Calculated properties

At the r2SCAN meta-GGA level, BaSr5Si2O10 (space group Fmm2) (-3.6% biaxial strain in the (001) plane, other dimensions held) (remark: without LO-TO splitting) shows a maximum zone-center phonon frequency (no LO-TO splitting) of 978 1/cm.
According to DFT (PBEsol), monoclinic O5Sc2Sr2 (space group C2/m) (under 10 GPa pressure) (remark: without LO-TO splitting) has a maximum zone-center phonon frequency (no LO-TO splitting) of 616 1/cm.
According to GFN1-xTB (tight binding), rhombohedral ordered AlP0.4As0.4Sb0.2 (space group R3m) (under 1.5 GPa pressure) (remark: without LO-TO splitting) has a maximum zone-center phonon frequency (no LO-TO splitting) of 472 1/cm.
According to rVV10, hexagonal MoSe4Ta (space group P-6m2) (remark: without LO-TO splitting) has a maximum zone-center phonon frequency (no LO-TO splitting) of 318 1/cm.
According to BEEF-vdW, CoN (space group F-43m) (remark: without LO-TO splitting) has a maximum zone-center phonon frequency (no LO-TO splitting) of 584 1/cm.
According to Stillinger-Weber (force field), trigonal ordered Cd0.75Hg0.25S0.75Se0.25 (space group P3m1) (remark: without LO-TO splitting) has a maximum zone-center phonon frequency (no LO-TO splitting) of 370 1/cm.
According to r²SCAN+D3(BJ), RbAlC2O6 (space group R-3) (remark: without LO-TO splitting) has a maximum zone-center phonon frequency (no LO-TO splitting) of 1456 1/cm.
At the r2SCAN meta-GGA level, SrYAgTe3 (space group Cmcm) (remark: without LO-TO splitting) shows a maximum zone-center phonon frequency (no LO-TO splitting) of 168 1/cm.
At the DFT (PBEsol) level, rhombohedral CGaOY (space group R-3m) (uniaxial strain ε = -4.5% along [1-100]) (remark: without LO-TO splitting) shows a maximum zone-center phonon frequency (no LO-TO splitting) of 650 1/cm.
According to HSE12s, cubic SbV3 (space group Pm-3n) (at the lattice parameters of V3Ge) (remark: without LO-TO splitting) has a maximum zone-center phonon frequency (no LO-TO splitting) of 347 1/cm.
At the DFT (PBEsol) level, rhombohedral CoHfNiSi3 (space group R3m) ((0001) in-plane biaxial strain of +0.5%) (remark: without LO-TO splitting) shows a maximum zone-center phonon frequency (no LO-TO splitting) of 343 1/cm.
According to DFT (PBEsol), orthorhombic CuW2 (space group Fmmm) (remark: without LO-TO splitting) has a maximum zone-center phonon frequency (no LO-TO splitting) of 226 1/cm.
According to DFT (PBEsol), Sn2PbSi (space group I-42d) (+2% uniaxial strain along [110]) (remark: without LO-TO splitting) has a maximum zone-center phonon frequency (no LO-TO splitting) of 313 1/cm.
According to PET-OMat-S (machine-learned potential), trigonal CdMgS3Sn (space group P3m1) ((11-20) in-plane biaxial strain of +1%) (remark: without LO-TO splitting) has a maximum zone-center phonon frequency (no LO-TO splitting) of 276 1/cm.
At the HSE06 hybrid DFT level, tetragonal NbPSi (space group P4/nmm) (remark: without LO-TO splitting) shows a maximum zone-center phonon frequency (no LO-TO splitting) of 474 1/cm.
At the GFN1-xTB (tight binding) level, AlGa2PAs2 (space group I-4m2) (remark: without LO-TO splitting) shows a maximum zone-center phonon frequency (no LO-TO splitting) of 352 1/cm.